Computed values

Q: What does r2SCAN give for Al₄PdPt [P4/mmm]?
A: The volume is 17.1 Å³/atom.